La5 N1 O2 S2 Se2 in C2/m by r²SCAN -> average distance between S and its 3 nearest neighbours 2.946 angstrom, average distance between Se and its 3 nearest neighbours 3.083 angstrom
Al2 Fe8 Si1(001) in C2/m, 5.3 Å thick film by HSE06 -> net magnetization 1.99 μB per atom
Mo1 Se1 Te1 in Pnnm, 2D sheet, 1 monolayer by HSEsol -> electron affinity 3.59 eV
Ir1 Pd1 Ti6 in Pm-3, point defect Co(Ir), substitution level 1/4 by r2SCAN+rVV10 -> substitution energy E_sub 2.20 eV
ordered Si0.5Ge0.5 in Imm2, point defect Si(Ge)^{×} (next to 3 Ge and 1 Si), calculated in a cell of 32 atoms by r²SCAN -> mean outward displacement of first-shell atoms from the defect site -0.035 angstrom, maximum host-atom displacement Δr_max 0.036 angstrom
Hf2 Nb1 S8 Sn1 in P2/m by rVV10 (remark: without LO-TO splitting) -> highest Γ-point phonon frequency 326 cm^-1
La3 Ni8 Sn1 in Cm, point defect V(Ni)^{×} (site 1 of 4), calculated in a cell of 36 atoms by r²SCAN -> mean outward displacement of first-shell atoms from the defect site 0.168 angstrom, maximum host-atom displacement Δr_max 0.857 angstrom
Br2 Cl1 H1 K4 in P2/m, point defect S(Cl), substitution level 1/4 by r2SCAN+D4 -> substitution energy E_sub 3.38 eV
Al1 W1(111) in Fd-3m, 10.8 Å thick film by r²SCAN -> average nearest-neighbor distance ⟨dNN⟩ 2.612 angstrom, film thickness (nucleus to nucleus) 9.645 angstrom, min. internuclear distance 2.581 angstrom
Au4 Ti1(100) in I4/m, 9.7 Å thick film by r2SCAN+SOC -> WF 5.07 eV
Cu2 O1(101) in P4_32_12, 10.5 Å thick film by r²SCAN (remark: doubtful: the cells may differ in a second way, such as a distortion that only some of them made, so their differences needn't come from the stated change) -> surface formation energy 0.31 J/m^2
Al1 Ga3 In2 Zn2 in C2/m by r²SCAN -> DOS near EF (about ±0.4 eV) 0.333 states/eV per atom